{"formula": "monoclinic FeMn4Sb5", "sg": "#15", "case": "transition: Curie", "xc": "PBE disordered spins, mean field", "Curie temperature T_C in the mean-field approximation from the spin-disordered state [K]": 599}
{"formula": "LaMnO3", "sg": "R-3c", "case": "transition: Curie", "xc": "r2SCAN disordered spins", "Curie temperature T_C in the mean-field approximation from the spin-disordered state [K]": 1142}